Computed values

SnTaSe4, 2D form by r2SCAN meta-GGA => density of states within about 0.4 eV of the Fermi level 0.325 states/eV per atom